Simulation summary

| Formula | System | Method | Remark | Log10 of the rate constant of crossing the barrier in s⁻¹ (from the adsorbed state, 100 °C) | Log10 of the rate constant of crossing the barrier in s⁻¹ (from the adsorbed state, 200 °C) | Log10 of the rate constant of crossing the barrier in s⁻¹ (from the adsorbed state, 300 °C) | Log10 of the rate constant of crossing the barrier in s⁻¹ (from the adsorbed state, 400 °C) |
|---|---|---|---|---|---|---|---|
| clean (0001) surface of Ru | reaction BH3 → BH2* + H* (dissociative adsorption), 1.01 nm² cell | transition-state theory on r2SCAN+rVV10 | this method missed its lab check on barriers | 10.3 | 11.0 | 11.5 | 11.8 |
| hydroxylated m-ZrO2(-111) with 4.5 bridging OH groups per nm² | reaction O-H* + SiH(NMe2)3 → O-SiH(NMe2)2* + HNMe2 (first ligand exchange), 1.33 nm² cell | transition-state theory on rev-vdW-DF2//r2SCAN+rVV10 | r2SCAN+rVV10 missed its lab check on barriers; a more strongly bound state lies off this path | 4.2 | 5.9 | 7.0 | 7.8 |